Calculated properties

Fe-Pt compound FePt4 [I4/m], (1 2 1) surface
functional: DFT-r2SCAN
ΔE_ads of undissociated H2S at the r²SCAN level: -0.93 eV

palladium gold boride (Pd4AuB) [C2/m], (3 1 -2) surface
functional: DFT-r2SCAN
ΔE_ads of undissociated H2S at the r²SCAN level: -0.72 eV

BaPd2Bi2 [P21/m], (100) surface
functional: DFT-r2SCAN
ΔE_ads of undissociated H2S at the r²SCAN level: -0.71 eV

sodium palladium boride (NaPd3B) [Pm-3m], (1 0 0) surface
functional: DFT-r2SCAN
ΔE_ads of undissociated H2S at the r²SCAN level: -0.64 eV

Pu-Pd compound PuPd8 [I4/mmm], (3 0 1) surface
functional: DFT-r2SCAN
ΔE_ads of undissociated H2S at the r²SCAN level: -0.78 eV

Fe-Pd-Au compound FePd6Au [Fm-3m], (1 1 1) surface
functional: DFT-r2SCAN
ΔE_ads of undissociated H2S at the r²SCAN level: -0.78 eV

B2 Ca3 Ni6 Si1 [R-3m], (0001) surface
functional: DFT-r2SCAN
ΔE_ads of undissociated H2S at the r²SCAN level: -0.60 eV

barium palladium phosphide (Ba2Pd3P3) [Immm], (1 1 6) surface
functional: DFT-r2SCAN
ΔE_ads of undissociated H2S at the r²SCAN level: -0.72 eV